Calculated properties

When ZrNiH3 (space group Cmcm) is calculated with G0W0 from r2SCAN, the hot-electron lifetime at 2 eV (G0W0) is 6.2 fs, the G0W0 electron inelastic mean free path at 2 eV is 2.4 nm, the G0W0 electron inelastic mean free path at 5 eV is 0.6 nm, the hot-hole lifetime at 2 eV (G0W0) is 3.6 fs and the hole λ_inel (2 eV, G₀W₀) is 0.5 nm.
When LiTi3Pd2O (space group Fd-3m) (start: r²SCAN) is calculated with G0W0 from r2SCAN, the hot-electron lifetime at 2 eV (G0W0) is 2.3 fs, the G0W0 electron inelastic mean free path at 2 eV is 0.2 nm, the hot-hole lifetime at 2 eV (G0W0) is 5.0 fs, the hole λ_inel (2 eV, G₀W₀) is 0.7 nm and the G0W0 electron inelastic mean free path at 5 eV is 0.3 nm.
When Po₂Te₃ (space group R3̄m) (start: r²SCAN) is calculated with G0W0 from r2SCAN, the hot-electron lifetime at 2 eV (G0W0) is 5.3 fs, the G0W0 electron inelastic mean free path at 2 eV is 5.3 nm, the hot-hole lifetime at 2 eV (G0W0) is 5.7 fs, the hole λ_inel (2 eV, G₀W₀) is 8.6 nm and the G0W0 electron inelastic mean free path at 5 eV is 6.0 nm.
When SrAg₄Au (space group P6̄m2) is calculated with G0W0 from r2SCAN, the hot-electron lifetime at 2 eV (G0W0) is 5.9 fs, the G0W0 electron inelastic mean free path at 2 eV is 4.2 nm, the G0W0 electron inelastic mean free path at 5 eV is 1.1 nm, the hot-hole lifetime at 2 eV (G0W0) is 8.4 fs and the hole λ_inel (2 eV, G₀W₀) is 6.7 nm.
We ran G0W0 from r2SCAN on SrCa₂ (space group Immm) (start: r²SCAN) and found that its hot-electron lifetime at 2 eV (G0W0) is 2.7 fs, its G0W0 electron inelastic mean free path at 2 eV is 1.1 nm, its hot-hole lifetime at 2 eV (G0W0) is 1.5 fs, its hole λ_inel (2 eV, G₀W₀) is 1.1 nm and its G0W0 electron inelastic mean free path at 5 eV is 0.2 nm.
When YRhSi2 (space group Cmcm) (start: r²SCAN) is calculated with G0W0 from r2SCAN, the hot-electron lifetime at 2 eV (G0W0) is 9.9 fs, the G0W0 electron inelastic mean free path at 2 eV is 5.0 nm, the hot-hole lifetime at 2 eV (G0W0) is 6.8 fs, the hole λ_inel (2 eV, G₀W₀) is 2.4 nm and the G0W0 electron inelastic mean free path at 5 eV is 1.0 nm.
We ran G0W0 from r2SCAN on Ag₄Sn (space group R3̄m) and found that its hot-electron lifetime at 2 eV (G0W0) is 13.7 fs, its G0W0 electron inelastic mean free path at 2 eV is 16.5 nm, its G0W0 electron inelastic mean free path at 5 eV is 4.0 nm, its hot-hole lifetime at 2 eV (G0W0) is 11.9 fs and its hole λ_inel (2 eV, G₀W₀) is 13.2 nm.
When Sc₃V₅N (space group P4/mmm) (start: r²SCAN) is calculated with G0W0 from r2SCAN, the hot-electron lifetime at 2 eV (G0W0) is 3.7 fs, the G0W0 electron inelastic mean free path at 2 eV is 0.5 nm, the hot-hole lifetime at 2 eV (G0W0) is 3.7 fs, the hole λ_inel (2 eV, G₀W₀) is 0.5 nm and the G0W0 electron inelastic mean free path at 5 eV is 0.3 nm.
We ran G0W0 from r2SCAN on fluorite-type cobalt disilicide (space group Fm3̄m) and found that its hot-electron lifetime at 2 eV (G0W0) is 17.4 fs, its G0W0 electron inelastic mean free path at 2 eV is 8.8 nm, its G0W0 electron inelastic mean free path at 5 eV is 2.9 nm, its hot-hole lifetime at 2 eV (G0W0) is 5.1 fs and its hole λ_inel (2 eV, G₀W₀) is 1.2 nm.
When BiSb (space group Imm2) is calculated with G0W0 from r2SCAN, the hot-electron lifetime at 2 eV (G0W0) is 16.9 fs, the G0W0 electron inelastic mean free path at 2 eV is 24.0 nm, the G0W0 electron inelastic mean free path at 5 eV is 2.4 nm, the hot-hole lifetime at 2 eV (G0W0) is 17.4 fs and the hole λ_inel (2 eV, G₀W₀) is 16.9 nm.
When MgHf₃S₆ (space group R3̄) is calculated with G0W0 from r2SCAN, the hot-electron lifetime at 2 eV (G0W0) is 1.7 fs, the G0W0 electron inelastic mean free path at 2 eV is 0.9 nm, the G0W0 electron inelastic mean free path at 5 eV is 0.7 nm, the hot-hole lifetime at 2 eV (G0W0) is 20.8 fs and the hole λ_inel (2 eV, G₀W₀) is 6.8 nm.
When Li3Pt2In3 (space group P-4m2) is calculated with G0W0 from r2SCAN, the hot-electron lifetime at 2 eV (G0W0) is 9.6 fs, the G0W0 electron inelastic mean free path at 2 eV is 8.3 nm, the G0W0 electron inelastic mean free path at 5 eV is 2.0 nm, the hot-hole lifetime at 2 eV (G0W0) is 7.5 fs and the hole λ_inel (2 eV, G₀W₀) is 4.5 nm.
We ran G0W0 from r2SCAN on CuHgZn (space group Imma) (start: r²SCAN) and found that its hot-electron lifetime at 2 eV (G0W0) is 20.8 fs, its G0W0 electron inelastic mean free path at 2 eV is 23.9 nm, its hot-hole lifetime at 2 eV (G0W0) is 18.8 fs, its hole λ_inel (2 eV, G₀W₀) is 12.0 nm and its G0W0 electron inelastic mean free path at 5 eV is 5.4 nm.
We ran G0W0 from r2SCAN on TiNbN₂ (space group P6₃/mmc) (start: r²SCAN) and found that its hot-electron lifetime at 2 eV (G0W0) is 2.2 fs, its G0W0 electron inelastic mean free path at 2 eV is 0.6 nm, its hot-hole lifetime at 2 eV (G0W0) is 8.6 fs, its hole λ_inel (2 eV, G₀W₀) is 3.5 nm and its G0W0 electron inelastic mean free path at 5 eV is 0.3 nm.
We ran G0W0 from r2SCAN on HgGa2Al2 (space group R-3m) and found that its hot-electron lifetime at 2 eV (G0W0) is 14.4 fs, its G0W0 electron inelastic mean free path at 2 eV is 18.2 nm, its G0W0 electron inelastic mean free path at 5 eV is 3.7 nm, its hot-hole lifetime at 2 eV (G0W0) is 11.5 fs and its hole λ_inel (2 eV, G₀W₀) is 13.8 nm.
When WRuB4 (space group P-6m2) is calculated with G0W0 from r2SCAN, the hot-electron lifetime at 2 eV (G0W0) is 6.6 fs, the G0W0 electron inelastic mean free path at 2 eV is 3.3 nm, the G0W0 electron inelastic mean free path at 5 eV is 1.2 nm, the hot-hole lifetime at 2 eV (G0W0) is 7.3 fs and the hole λ_inel (2 eV, G₀W₀) is 2.5 nm.
When Nb5Si3 (space group I4/mcm) is calculated with G0W0 from r2SCAN, the hot-electron lifetime at 2 eV (G0W0) is 7.6 fs, the G0W0 electron inelastic mean free path at 2 eV is 2.0 nm, the G0W0 electron inelastic mean free path at 5 eV is 0.6 nm, the hot-hole lifetime at 2 eV (G0W0) is 6.9 fs and the hole λ_inel (2 eV, G₀W₀) is 1.1 nm.
We ran G0W0 from r2SCAN on In₄S₅ (space group I4/m) (start: r²SCAN) and found that its hot-electron lifetime at 2 eV (G0W0) is 4.2 fs, its G0W0 electron inelastic mean free path at 2 eV is 2.2 nm, its hot-hole lifetime at 2 eV (G0W0) is 20.2 fs, its hole λ_inel (2 eV, G₀W₀) is 3.0 nm and its G0W0 electron inelastic mean free path at 5 eV is 1.3 nm.
We ran G0W0 from r2SCAN on VRhB₃ (space group Cmcm) and found that its hot-electron lifetime at 2 eV (G0W0) is 4.5 fs, its G0W0 electron inelastic mean free path at 2 eV is 1.3 nm, its G0W0 electron inelastic mean free path at 5 eV is 0.7 nm, its hot-hole lifetime at 2 eV (G0W0) is 6.8 fs and its hole λ_inel (2 eV, G₀W₀) is 1.8 nm.
We ran G0W0 from r2SCAN on Sc₃TiTa₂ (space group P4mm) (start: r²SCAN) and found that its hot-electron lifetime at 2 eV (G0W0) is 3.1 fs, its G0W0 electron inelastic mean free path at 2 eV is 0.5 nm, its hot-hole lifetime at 2 eV (G0W0) is 2.1 fs, its hole λ_inel (2 eV, G₀W₀) is 0.5 nm and its G0W0 electron inelastic mean free path at 5 eV is 0.2 nm.
We ran G0W0 from r2SCAN on ordered Zr₀.₅Ti₀.₅Te₂ (space group P2/m) and found that its hot-electron lifetime at 2 eV (G0W0) is 3.5 fs, its G0W0 electron inelastic mean free path at 2 eV is 0.6 nm, its G0W0 electron inelastic mean free path at 5 eV is 1.3 nm, its hot-hole lifetime at 2 eV (G0W0) is 7.0 fs and its hole λ_inel (2 eV, G₀W₀) is 2.5 nm.
When Ta2NbRu3 (space group Pmma) is calculated with G0W0 from r2SCAN, the hot-electron lifetime at 2 eV (G0W0) is 5.5 fs, the G0W0 electron inelastic mean free path at 2 eV is 1.7 nm, the G0W0 electron inelastic mean free path at 5 eV is 0.9 nm, the hot-hole lifetime at 2 eV (G0W0) is 11.0 fs and the hole λ_inel (2 eV, G₀W₀) is 3.9 nm.
We ran G0W0 from r2SCAN on Ag3Zn2Ga (space group P-3m1) and found that its hot-electron lifetime at 2 eV (G0W0) is 18.6 fs, its G0W0 electron inelastic mean free path at 2 eV is 19.9 nm, its G0W0 electron inelastic mean free path at 5 eV is 4.3 nm, its hot-hole lifetime at 2 eV (G0W0) is 13.9 fs and its hole λ_inel (2 eV, G₀W₀) is 14.8 nm.
When TiGa₃ (space group I4/mmm) (start: r²SCAN) is calculated with G0W0 from r2SCAN, the hot-electron lifetime at 2 eV (G0W0) is 5.2 fs, the G0W0 electron inelastic mean free path at 2 eV is 1.6 nm, the hot-hole lifetime at 2 eV (G0W0) is 9.9 fs, the hole λ_inel (2 eV, G₀W₀) is 5.6 nm and the G0W0 electron inelastic mean free path at 5 eV is 1.0 nm.
When Y₂TiN₃ (space group P6₃/mmc) (start: r²SCAN) is calculated with G0W0 from r2SCAN, the hot-electron lifetime at 2 eV (G0W0) is 2.6 fs, the G0W0 electron inelastic mean free path at 2 eV is 0.7 nm, the hot-hole lifetime at 2 eV (G0W0) is 23.4 fs, the hole λ_inel (2 eV, G₀W₀) is 3.6 nm and the G0W0 electron inelastic mean free path at 5 eV is 1.1 nm.
We ran G0W0 from r2SCAN on NaMg2Bi2 (space group C2/m) (start: r²SCAN) and found that its hot-electron lifetime at 2 eV (G0W0) is 23.0 fs, its G0W0 electron inelastic mean free path at 2 eV is 11.8 nm, its hot-hole lifetime at 2 eV (G0W0) is 6.1 fs, its hole λ_inel (2 eV, G₀W₀) is 2.9 nm and its G0W0 electron inelastic mean free path at 5 eV is 2.3 nm.
When Pt2Sn5 (space group R-3m) is calculated with G0W0 from r2SCAN, the hot-electron lifetime at 2 eV (G0W0) is 12.5 fs, the G0W0 electron inelastic mean free path at 2 eV is 10.9 nm, the G0W0 electron inelastic mean free path at 5 eV is 2.7 nm, the hot-hole lifetime at 2 eV (G0W0) is 12.4 fs and the hole λ_inel (2 eV, G₀W₀) is 7.3 nm.
We ran G0W0 from r2SCAN on Ir₂Cu₃ (space group R3̄m) (start: r²SCAN) and found that its hot-electron lifetime at 2 eV (G0W0) is 6.0 fs, its G0W0 electron inelastic mean free path at 2 eV is 5.5 nm, its hot-hole lifetime at 2 eV (G0W0) is 7.5 fs, its hole λ_inel (2 eV, G₀W₀) is 1.6 nm and its G0W0 electron inelastic mean free path at 5 eV is 2.1 nm.
When W₃IrC₂ (space group P6̄m2) is calculated with G0W0 from r2SCAN, the hot-electron lifetime at 2 eV (G0W0) is 13.6 fs, the G0W0 electron inelastic mean free path at 2 eV is 6.1 nm, the G0W0 electron inelastic mean free path at 5 eV is 1.3 nm, the hot-hole lifetime at 2 eV (G0W0) is 10.7 fs and the hole λ_inel (2 eV, G₀W₀) is 2.9 nm.